| Compound | Space group | Case | Theory | Result |
|---|---|---|---|---|
| orthorhombic CaSn3Se4 | Cmmm | - | PET-OMat-S (machine-learned potential) | volume 27.8 Å^3/atom |
| BaSrPd2As2 | P-3m1 | - | r²SCAN | electrical resistivity at 300 K 35.5 micro-ohm cm |
| triclinic Se5S3 | P1 | under 2 GPa pressure | HSE06+D3 | lowest optical phonon frequency at Γ (imaginary shown as negative) 34.10 cm-1 |
| rhombohedral InAl3PSb3 | R3m | uniaxially strained by -1% along [11-20] | GGA-PBEsol | elastic strain energy 0.708 meV atom⁻¹; longitudinal stress in uniaxial tension (+) or compression (−) -0.809 GPa |
| monoclinic LiAgIn2Se2S2 | C2 | - | HSE12s | volume 25.4 Å^3/atom |
| trigonal La3In2Ga | P-3m1 | - | HSE | volume 29.6 Å^3/atom |
| tetragonal Au6Pd | P4/mmm | - | r²SCAN | crystallographic density D_x 16.56 g/cm3; mean NN distance 2.805 Å; cell length a 4.004 Å; unit-cell edge length c 8.057 Å; mean distance d_avg of the 12 nearest atoms from the Pd site 2.868 Å |
| tetragonal RbNa2SbO4 | I-42m | +1% equibiaxial strain in (001) | r2SCAN+D3(BJ) | elastic strain energy 1.036 meV atom⁻¹; average of the two in-plane principal stresses (tension taken as positive) 0.999 GPa |